With DFT-r2SCAN, we obtain for ScHfN2 [#166] a formation energy of -2.11 eV/atom. Calculations on K6CrSbTe3 [#186] with r²SCANh yield a formation energy of -0.93 eV/atom. With r²SCAN+rVV10, we obtain for Cs3As7 [P21/m] (no spin) a formation energy of -0.46 eV/atom. With r²SCAN+D4, we obtain for naumannite (Ag2Se) a formation energy of -0.13 eV/atom. As measured, it has a formation enthalpy of -37.67 kJ/mol, or -0.1301 eV/atom.